- Eu$_4$SeS$_3$ (#221): PW91 (remark: doubtful: it includes the strain energy of another functional's geometry) energy relative to the composition-weighted average of EuS and EuSe in their Fm-3m forms 13.72 meV atom⁻¹